DFT results

At the r2SCAN meta-GGA level, Mn migration by the interstitial mechanism in cubic Sc2O3 (Ia-3) (path: the lowest for long-range travel, charge +3) (remark: a rival form or path lies close; the supercell may bias an open shell's anisotropy; not checked against measurements) shows a strain derivative of the migration barrier for biaxial strain in the (001) plane (tensile positive), minimum over orientations of -235 meV/%, a biaxial strain sensitivity of the activation energy for migration, (001) plane, tension positive, signed maximum over orientations of 39 meV/%, a lower limit over orientations of the slope of hopping barrier versus tensile strain, uniaxial loading along [110] of -170 meV/% and a largest (most positive) strain coefficient of the migration energy among orientations, under uniaxial tension along [110] of 50 meV/%. According to r2SCAN meta-GGA, Ag migration by the interstitial mechanism in Si2N2O (Cmc21) (path: the lowest for long-range travel along one line, charge 0) (remark: the supercell may bias an open shell's anisotropy; not checked against measurements) has a rate of change of the diffusion barrier with equibiaxial tensile strain in the (001) plane of -53 meV/% and a dE_m/dε (uniaxial stress ∥ [100], tensile ε > 0) of -7 meV/%. According to r2SCAN meta-GGA, Ag migration by the interstitial mechanism in rhombohedral LaAlO3 (R-3c) (path: the lowest for long-range travel, charge +2) (remark: rough, as the host's stress is far from linear; the supercell may bias an open shell's anisotropy; depends on the cell's size; not checked against measurements) has a rate of change of the diffusion barrier with equibiaxial tensile strain in the (001) plane of -122 meV/%, a lower limit over orientations of the slope of hopping barrier versus tensile strain, uniaxial loading along [100] of -88 meV/% and a largest (most positive) strain coefficient of the migration energy among orientations, under uniaxial tension along [100] of 55 meV/%. According to HSE06 hybrid DFT, migration of the copper interstitial in α-BeO (path: the lowest for long-range travel within one plane, charge 0) (remark: a rival form or path lies close; the supercell may bias an open shell's anisotropy; not checked against measurements) has a rate of change of the diffusion barrier with equibiaxial tensile strain in the (001) plane of 45 meV/%, a lower limit over orientations of the slope of hopping barrier versus tensile strain, uniaxial loading along [100] of 15 meV/% and a largest (most positive) strain coefficient of the migration energy among orientations, under uniaxial tension along [100] of 18 meV/%. At the GGA-PBEsol level, migration of the platinum interstitial in zincite (ZnO) (path: the lowest for long-range travel within one plane, charge +1) (remark: a rival form or path lies close; the supercell may bias an open shell's anisotropy; not checked against measurements) shows a rate of change of the diffusion barrier with equibiaxial tensile strain in the (001) plane of -34 meV/%, a lower limit over orientations of the slope of hopping barrier versus tensile strain, uniaxial loading along [100] of -29 meV/% and a largest (most positive) strain coefficient of the migration energy among orientations, under uniaxial tension along [100] of 5 meV/%. At the HSE06 hybrid DFT level, migration of the cobalt interstitial in monoclinic ZrO₂ (path: the lowest for long-range travel within one plane, charge +3) (remark: a change of spin could lower the barrier; a rival form or path lies close; the supercell may bias an open shell's anisotropy; not checked against measurements) shows a rate of change of the diffusion barrier with equibiaxial tensile strain in the (001) plane of 1 meV/% and a dE_m/dε (uniaxial stress ∥ [100], tensile ε > 0) of -54 meV/%.